crystal	case	theory	remark	integrated IR absorption intensity per cell, polarised along the surface normal [km/mol]
alpha-cristobalite SiO₂ (101) surface carrying 4.9 × 10¹⁴ single silanols/cm²	band of the Mo-O stretch of O bonded to Mo and Si (mixed with the Si-O stretch of O bonded to Mo and Si; one mode per cell) at the reacting site after the step O-MoCl4* + AlMe3 → O-MoMeCl3* + AlMe2Cl (earlier: MoCl5 binds at O-H and loses Cl as HCl), supercell cross-section 1.6 nm²	rev-vdW-DF2	not checked against measurements; the product may have lower forms	380